Relaxed structures from a DFT study of Pd on W's site in free-standing monolayer 2H-WSe2

They can include metastable forms and reference structures, such as a clean host or a free molecule. Learned potentials proposed many of the starting structures, and made any amorphous part.

A slab (PdSe72W35), relaxed in rev-vdW-DF2:
108
Lattice="19.8263 0 0 -9.9132 17.1701 0 0 0 19" pbc="T T F"
Se -0.001 2.068 7.675
Se 3.331 1.894 7.8
Se 6.618 1.907 7.828
Se 9.913 1.91 7.826
Se 13.208 1.907 7.828
Se 16.494 1.896 7.8
Se -1.677 4.834 7.772
Se 1.677 4.834 7.772
Se 4.968 4.785 7.81
Se 8.265 4.773 7.829
Se 11.561 4.773 7.829
Se 14.858 4.785 7.81
Se 6.615 7.641 7.837
Se 9.913 7.639 7.845
Se 13.211 7.641 7.837
Se -3.31 7.655 7.817
Se 0 7.665 7.803
Se 3.311 7.655 7.817
Se -4.955 10.493 7.847
Se -1.652 10.506 7.831
Se 1.652 10.506 7.832
Se 4.956 10.494 7.847
Se 0.001 13.358 7.836
Se -4.93 16.186 7.841
Se -1.647 16.216 7.836
Se 1.648 16.216 7.836
Se 4.931 16.186 7.841
Se 8.268 10.502 7.867
Se 11.558 10.502 7.867
Se -6.588 13.331 7.863
Se 6.59 13.332 7.863
Se -3.297 13.351 7.851
Se 3.298 13.351 7.852
Se 9.914 13.382 7.944
Se -8.226 16.212 7.973
Se 8.228 16.214 7.973
W -1.657 2.898 9.405
W 1.655 2.898 9.405
W 3.407 0.031 9.543
W 9.913 0.008 9.515
W 13.21 -0.002 9.518
W 16.42 0.033 9.543
W 4.957 2.879 9.492
W 8.265 2.864 9.509
W 11.561 2.864 9.509
W 14.869 2.88 9.492
W -3.315 5.747 9.489
W 0 5.747 9.46
W 3.315 5.747 9.489
W 6.61 5.726 9.508
W 9.913 5.723 9.515
W 13.216 5.726 9.507
W -4.953 8.583 9.517
W -1.65 8.592 9.502
W 1.65 8.592 9.502
W 4.953 8.583 9.517
W 8.26 8.583 9.531
W 11.567 8.583 9.531
W -6.594 11.428 9.547
W -3.296 11.441 9.527
W 3.297 11.441 9.527
W 6.595 11.428 9.547
W 0 11.451 9.517
W -4.941 14.289 9.548
W -1.642 14.311 9.524
W 1.643 14.311 9.524
W 4.942 14.29 9.548
W -3.296 17.168 9.518
W 9.913 11.433 9.568
W -8.157 14.265 9.607
W 8.158 14.266 9.606
Pd 9.915 16.529 9.736
Se -0.001 1.787 10.947
Se -1.644 4.767 11.136
Se 1.643 4.767 11.136
Se 3.281 1.949 11.162
Se 6.603 1.923 11.186
Se 9.913 1.915 11.196
Se 13.223 1.923 11.186
Se 16.544 1.95 11.163
Se 4.951 4.779 11.182
Se 8.259 4.769 11.192
Se 11.567 4.769 11.192
Se 14.875 4.779 11.182
Se -3.293 7.628 11.189
Se 0 7.623 11.174
Se 3.294 7.628 11.189
Se 6.602 7.621 11.201
Se 9.913 7.62 11.207
Se 13.225 7.621 11.201
Se -4.934 10.469 11.214
Se -1.642 10.484 11.2
Se 1.643 10.484 11.2
Se 4.934 10.469 11.215
Se 8.252 10.472 11.23
Se 11.575 10.472 11.23
Se -3.274 13.344 11.215
Se 3.275 13.344 11.214
Se 0.001 13.353 11.207
Se -4.905 16.207 11.235
Se -1.642 16.224 11.201
Se 1.643 16.224 11.201
Se 4.907 16.208 11.235
Se -6.535 13.29 11.269
Se 6.536 13.291 11.269
Se 9.913 13.339 11.251
Se -8.074 16.133 11.325
Se 8.076 16.135 11.324
